Computed values

[HSE] Rh2O3(II), carriers: holes: minimum effective mass of holes over all directions (HSE06 w/o SOC) = 2.05 m₀, hole mass m_h (max. over directions, HSE06 w/o SOC) = 4.77 m₀, assured hole DOS mass m_dh calculated with the HSE06 hybrid functional neglecting spin–orbit coupling = 4.66 m₀, valence band complexity factor N_v*K* from HSE06 without spin-orbit coupling = 2.5, assured p-type complexity factor (non-SOC HSE06) = 2.0, smallest same-k energy spacing of the two uppermost valence bands near the band edge in HSE06 without spin-orbit interaction = 0.01 eV